DFT results

Calculations on ordered NaCl<sub>0.6</sub>I<sub>0.4</sub> (100) (C2/m, #12) (12.3 Å film) with HSE06@PBE yield a theoretical band gap of 4.61 eV.
With GGA-PBEsol, we obtain for a neutral Ti vacancy in TiMoAl4 (Amm2) (under -1% of biaxial strain in the (010) plane (on the ordered crystal's own axes), 36-atom cell) a mean outward shift of the defect site's first shell of neighbours of -0.032 Å and a largest shift of a host atom of 0.196 Å.
With r2SCAN meta-GGA, we obtain for neutral oxygen at an interstitial site (O<sub>i</sub>) in ordered Sc<sub>0.2</sub>In<sub>0.6</sub>Al<sub>0.2</sub>N (R3m, #160) (30-atom cell, from the pure elements) a defect formation energy of -0.87 eV.
Calculations on ordered CuGa<sub>0.5</sub>Al<sub>0.5</sub>O<sub>2</sub> (C2/m, #12) with MACE-MPA-0 (machine-learned potential) yield an energy of formation of -1.82 eV per atom.